Simulation summary

formula  system  theory  remark  result
bare Ru(0001) surface  C atom (in CH3AlCl; bonded to 3 H and Al) of reacted AlMeCl2 (split into CH3AlCl (on Ru) and Cl (on Ru)), coverage 0.99 × 10¹⁴ cm⁻²  PBEsol ΔSCF on r²SCAN+rVV10 geometries  not checked against measurements; other products may be lower  core-level C 1s binding-energy shift (relative to C bonded to 3 H and Al in gaseous AlMeCl2, after adding the adsorbate-free surface's work function) -2.25 eV
H-transfer step from adsorbed CHC(CF₃)O to the Rh(111) surface, CHC(CF₃)O* → CC(CF₃)O* + H*  -  harmonic transition-state theory on RPBE//rev-vdW-DF2  -  log10(k_1/s⁻¹), forward step, T = 200 °C 8.1; log10(k_1/s⁻¹), forward step, T = 300 °C 9.0; log10(k_1/s⁻¹), forward step, T = 400 °C 9.6; log10 of the backward rate constant in site⁻¹ s⁻¹ at 300 °C and unit coverages 8.1
InCl + I⁺ + 2e⁻ channel in the electron ionization of gas-phase InClI  -  PBE0-D3(BJ)//ωB97X-D3(BJ)  not checked against measurements  thermodynamic threshold energy at 0 K 11.33 eV
gas-phase protolysis MoOCl4 + CH3CH(CH3)OH → MoO(CH3CH(CH3)O)Cl3 + HCl  -  transition-state theory with Eckart tunneling on ωB97M-V//ωB97X-D3(BJ)  this method missed its lab check on rates  log10 per-collision reaction probability (HPL, 100 °C) -5.5; log10 per-collision reaction probability (HPL, 200 °C) -5.7; log10 per-collision reaction probability (HPL, 300 °C) -5.7; log10 per-collision reaction probability (HPL, 400 °C) -5.8
a-SiO₂ (4.1 OH/nm²)  reaction O-H* + Si2Cl6 → O-SiCl3* + SiHCl3, A = 1.45 nm² per cell  r²SCAN+rVV10  one patch of a glass that a learned potential made; the slab has a lower form  product-state length of the newly formed Si–O bond 1.60 angstrom
pristine Co(0001)  reaction MoO2Cl2 → MoO2Cl* + Cl*, 0.84 nm² periodic slab, gas held at 10 Pa  transition-state theory on optB88-vdW//r²SCAN+rVV10  r2SCAN+rVV10 missed its lab check on sticking probabilities; an upper limit; no saddle was found  log10 of the reaction probability at 250 °C 0.0
gas-phase protolysis transition state [MoCl₄···(CH₃)₂NNH₂]‡ leading to Mo(CH₃N(CH₃)NH)Cl₃ + HCl  on the triplet potential energy surface  ωB97X-D3(BJ)  -  imaginary frequency magnitude 205 cm-1; net Hirshfeld charge on the first reactant moiety -0.24 e; net spin population on the first reactant fragment 1.95
Cr adatom on suspended single-layer 1H-MoS₂ with a single Re_Mo substitution  -  HSE06+rVV10 on r²SCAN+rVV10 geometries  not checked against measurements; the top is a crossing of two electronic states; assumes that the spin changes freely  penetration barrier through the sheet from the landing site 2.43 eV
InGaZnO₄ quenched into the amorphous state at 3 K ps⁻¹  O atom (bonded to 2 In and 1 Ga; to 2 In, 1 Ga and 1 Zn without the defect; 2.77 Å from the defect) at an O vacancy (charge +2; the missing O was bonded to 3 In; nearest metals In at 1.9 Å, In at 2.3 Å, In at 2.3 Å, Ga at 3.0 Å and Ga at 3.5 Å)  DFT (r2SCAN)  such values missed their lab check; a learned potential made the glass  ¹⁷O C_Q 3.94 MHz; electric-field-gradient (EFG) asymmetry η 0.39
amorphous organosilicate dielectric (SiCOH) averaging 0.67 methyl groups per silicon atom (simulated as Si₂₇C₁₈O₄₅H₅₄)  reaction Si-O + H2 → Si-H + H-O of one molecule with one Si-O bond, average of 3 typical bonds  rev-vdW-DF2 on r²SCAN+rVV10 geometries  the same calculation in r2SCAN+rVV10 missed its lab check on reaction energies; the glass is a bond-switching model  overall reaction energy from the free gas molecule and guest-free glass to the product (negative if downhill) 1.15 eV
bare TiN(100) slab  reaction HfCp(NMe2)3 → Hf(C5H5)(NMe2)2* + NMe2* (HfCp(NMe2)3 = (cyclopentadienyl)tris(dimethylamido)hafnium), A = 1.16 nm² per cell  r²SCAN+rVV10  not checked against measurements  ΔE_rxn (separated reactants → adsorbed products, surface annealed) -2.38 eV
gaseous SnMe3(CF3)  name: trimethyl(trifluoromethyl)tin  ωB97X-D3(BJ)  -  shortest distance from the central tin atom to a ligand carbon atom 2.124 angstrom; longest Sn–C distance from the central atom to a ligand 2.199 angstrom; minimum bond angle θ(C–Sn–C) 105 deg; widest C–Sn–C angle 113 deg